* wurtzite Al0.75Sc0.25N alloyed with Si at 4.17% of the metal sites and C at 4.17% of the non-metal sites, zero stress, single Al34Sc12Si2C2N46 SQS, lowest-energy unconstrained switching path found, 48 f.u. reversed: DFT-r2SCAN (remark: not checked against measurements) switching barrier 83.8 meV per formula unit
* zinc- and titanium-codoped wurtzite AlN, with 16.7% and 16.7% of cation sites occupied, respectively, (0001) thin film, +3% epitaxial strain, one Al32Zn8Ti8N48 SQS supercell, lowest unconstrained path found for ferroelectric switching of 48 f.u.: DFT-r2SCAN (remark: not checked against measurements) switching barrier 65.0 meV per formula unit
* polar orthorhombic (Pca21) HfO2 with La on 6.25% of the cation sites and compensating vacancies on 1.56% of the O sites, (111) film at -3% biaxial strain, one quasi-random Hf30La2O63 cell, uniform polarization reversal with the polar and spacer layers swapping roles: DFT (LDA) (remark: not checked against measurements) switching barrier 54.6 meV per formula unit, energy of the reversed state relative to the start, with the dopants left in place 35.6 meV per formula unit, spontaneous polarization (half the charge switched along c) 54.8 μC/cm²
* layer-ordered wurtzite AlN with all dopants in every second basal plane (Mg on 12.5% and Zr on 12.5% of all cation sites), unstressed, Al36Mg6Zr6N48 simulation cell, polarization switching of 48 f.u. along the lowest unconstrained path identified: DFT-PBEsol (remark: not checked against measurements) switching barrier 70.5 meV per formula unit
* wurtzite GaN with Mg on 6.25% of the cation sites and Mo on 2.08% of the cation sites, stress-free, one quasi-random Ga44Mg3MoN48 cell, uniform polarization reversal through the layered hexagonal structure: DFT (LDA) (remark: not checked against measurements) switching barrier 405.1 meV per formula unit, energy of the reversed state relative to the start, with the dopants left in place -3.3 meV per formula unit, spontaneous polarization (half the charge switched along c) 134.8 μC/cm²
* wurtzite GaN doped with 8.33% In on the cation sites, +1% biaxially strained (0001) film, disorder represented by a single Ga44In4N48 SQS, concerted polarization flip through the flat-layered hexagonal structure: HSE06 on r2SCAN+rVV10 geometries (remark: not checked against measurements) switching barrier 520.2 meV per formula unit
* Pca2₁ Hf0.5Zr0.5O2 with 12.5% Ga on cation sites, compensated by vacancies on 3.12% of O sites, Hf14Zr14Ga4O62 SQS (one configuration), (111) film strained biaxially by +2%, collective polarization reversal, anions crossing the cation planes, Pbcm-mediated: DFT (LDA) (remark: not checked against measurements; the polar phase is strongly distorted; includes an atom's hop to another site) switching barrier 134.4 meV per formula unit, energy of the reversed state relative to the start, with the dopants left in place 5.7 meV per formula unit, spontaneous polarization (half the charge switched along c) 81.1 μC/cm²
* polar orthorhombic Pca21 phase of Hf0.5Zr0.5O2 with selenium on 3.12% of the anion sites, fully relaxed at zero stress, one Hf16Zr16O62Se2 special quasirandom structure, uniform switching path that exchanges the polar and spacer layers: DFT-r2SCAN (remark: not checked against measurements) switching barrier 74.9 meV per formula unit, energy of the reversed state relative to the start, with the dopants left in place 43.0 meV per formula unit, spontaneous polarization (half the charge switched along c) 55.6 μC/cm²